DFT results

Formula, Space group, Case, Theory, Result
Hf2Zr2O, P4/mmm, -, DFT-LDA, theoretical VBM–CBM gap 0.0 eV
Ba-In-Sn compound Ba3In2Sn3, "Cmcm, No. 63", -, r2SCAN+rVV10, density ρ 5.85 g/cm^3; decomposition energy ΔEd (compound minus competing phases) 26 meV atom⁻¹; atomization energy per atom 3.53 eV atom⁻¹; electronic DOS g(EF) 0.21 per eV per atom
titanium germanide TiGe, "Pnma, No. 62", dilute Sb impurity, r2SCAN meta-GGA, antimony heat of solution 1.25 eV; heat of solution of antimony at its solubility limit 1.25 eV; volume change per Sb solute atom 9.0 Å³; ΔH_sol(saturation) − ΔH_sol(elemental reference) 0.00 eV
zinc carbide Zn36C, "P-3m1, No. 164", spin polarisation off, r2SCAN meta-GGA, formation energy per atom 0.1 eV atom⁻¹